CdSnAsP(110) surface (space group I2_12_12_1), top layer CdSnAs2, then CdSnP2, from the bulk band edges | HSE06 | electron affinity (EA): 4.57 eV
MgAu2HF11 (space group P21/c) | r²SCAN+rVV10 | electron affinity (EA) of a single layer: 7.34 eV | monolayer thickness excluding van der Waals radii: 9.01 Å | center-to-center distance between adjacent layers in the bulk: 7.67 Å | minimum interlayer atom–atom distance: 1.43 Å
SrSb2F12 (space group P-1), H_i center, in the growth that favours it most | r²SCAN+rVV10 with HSE06 band edges (remark: further charges may be stable) | energy of defect formation with the Fermi level at the gap centre: -0.22 eV
C16H6O8Pb2 (space group C2/m) | r²SCAN+rVV10 with HSE06 band edges | p-type doping limit above the VBM: 0.80 eV | n-type Fermi-level limit below the conduction band edge: 0.61 eV
SrRh2Ge2 (space group I4/mmm), dilute Ni impurity | r2SCAN (remark: it replaces Rh; with a chemical potential of -1.27 eV for the replaced atom) | solution energy referenced to the solute's elemental chemical potential: -0.13 eV
Ca3Ga3TaSi2O14 (CTGS) (space group P321), (10-10)-oriented surface, top layer O, then Ca, from the bulk band edges | HSE06 | ionization potential (IP): 8.79 eV
Al11O15N (space group P1), V_O center, site 1a at 0.5 1.0 0.25 | r²SCAN with HSE06 band edges (remark: further charges may be stable) | no. of unpaired electrons for defect charge +2: 0.00 | no. of unpaired electrons for defect charge +1: 1 | no. of unpaired electrons for defect charge 0: 0.00
Ag2CuPS4(112) surface (space group I-4), top layer S, then Ag2CuP, from the bulk band edges | HSE06 | electron affinity (EA): 4.28 eV
Sr6ZrO8 (space group Fm-3m), (210) surface, ending in ZrO2 (out of Sr2ZrO2) over O, from the bulk band edges | r2SCAN | electron affinity (EA): 0.71 eV
L-antimony(III) oxyfluoride, S_F center | r²SCAN+rVV10 with HSE06 band edges (remark: further charges may be stable) | full width at half maximum of the emission band at 300 K for electron capture at charge 0: 0.50 eV
Zn4SeS3 (space group P-43m), (110) surface, ending in Zn2S2 over Zn2SeS, from the bulk band edges | r2SCAN | ionization potential (IP): 6.17 eV
InGa3N4 (space group Cm), V_Ga center, site 2a at 0.75 0 0.09 | r²SCAN with HSE06 band edges (remark: further charges may be stable) | trap level Et − Ev (-2/-1): 1.62 eV | trap depth Ec − Et (-2/-1): 0.56 eV | trap level Et − Ev (-3/-2): 2.08 eV | trap depth Ec − Et (-3/-2): 0.10 eV